Calculated properties

Q: What does HSE06-D3(BJ)//r2SCAN+rVV10 with a ωB97M-V cluster correction give for the reaction O-GaMe2* + glycol → O-GaMe(OCH2CH2OH)* + CH4 (co-reactant's ligand exchange; following O-H* + GaMe3 → O-GaMe2* + CH4; the grafted Ga is bonded to one O and one OH of the surface) on α-cristobalite SiO2(101) with 4.9 single silanols per nm² (1.63 nm² cell) (remark: not checked against measurements)?
A: The ΔE from infinitely separated reactants to infinitely separated products is -0.75 eV, the E(adsorbed products before desorption) − E(separated reactants) is -1.01 eV and the E$_{des}$ of the gas-phase product is 0.25 eV.

Q: What does RPBE give for Sn migration along the hcp Ru (10$\bar{1}$2)[1$\bar{2}$10] symmetric tilt GB (remark: the same calculation in r2SCAN missed its lab check)?
A: The energy of the segregated solute minus that at its most stable site in bulk Ru is -0.50 eV.